Calculations on an O atom (neighbours Ga at 1.92 Å (which has 6 O), In at 2.05 Å (5 O), Zn at 2.10 Å (5 O), In at 2.34 Å (5 O); 3.54 Å from the defect) at an O vacancy (charge +1; the missing O was bonded to 3 In and 1 Ga; nearest metals In at 2.1 Å, In at 2.3 Å, Ga at 2.7 Å, In at 2.8 Å and In at 3.6 Å) in non-crystalline InGaZnO$_{4}$ formed by cooling at 270 kelvin per picosecond with r2SCAN meta-GGA (remark: not checked against measurements; a learned potential made the glass; it may ionize in a larger cell; this form is never the stable one in HSE06) yield an isotropic hyperfine interaction constant of the ¹⁷O nucleus of -46.6 MHz, a ¹⁷O hyperfine principal value (smallest in magnitude) of -38.7 MHz, a principal value of A(¹⁷O) with the second-largest magnitude of -38.9 MHz and a largest-magnitude principal component of the oxygen-17 hyperfine interaction of -62.1 MHz.